DFT results

Task: estimate the rev-vdW-DF2 result for Hf2NbSe2Te4 [P3m1].
Answer: electronic DOS in a window of about ±0.2 eV centered on the Fermi energy 0.413 states/eV per atom

Q: What does PBEsol give for Ta$_3$Au$_2$ [I4/mmm, No. 139]?
A: The electronic DOS in a window of about ±0.2 eV centered on the Fermi energy is 0.600 states/eV per atom.

Q: What does vdW-DF2 give for silver(I) oxide [R$\bar{3}$m, No. 166] (+3.6% (0001) biaxial strain, out-of-plane dimension fixed)?
A: The electronic DOS in a window of about ±0.2 eV centered on the Fermi energy is 0.794 states/eV per atom, the E$_{strained}$ − E$_{unstrained}$ is 15.56 meV per atom and the mean in-plane stress (negative in compression) is 3.802 GPa.

Q: What does r2SCAN+D3(BJ) give for AgCuZn$_4$ [C2/m, No. 12] (-1.5% (100) biaxial strain)?
A: The electronic DOS in a window of about ±0.2 eV centered on the Fermi energy is 0.199 states/eV per atom and the mean in-plane stress (negative in compression) is -1.787 GPa.